Calculated properties

Zn substituting for Ru at the Σ5 (310)[001] symmetric tilt grain boundary in RuAl with the CsCl structure, substituting on the most open Ru site, one solute atom per 0.84 nm² by DFT (r2SCAN) (remark: not checked against measurements) -> segregation energy from a substitutional site in bulk RuAl (negative if bound) -0.52 eV